Calculated properties

PET-OMAD-S (machine-learned potential) gives RbKCu2 in No. 225 (at p = 2 GPa) a volume of 27.6 Å³/atom.
MACE-MPA-0 (machine-learned potential) predicts that GaAlPSb in No. 160 has a volume of 24.8 Å³/atom.